* SnSTe in Pm, ordering with Pm symmetry, 43% of pairs unlike: OFR2 (remark: doubtful: it includes the strain energy of another functional's geometry) energy relative to the ordered Aem2 structure -37.77 meV per atom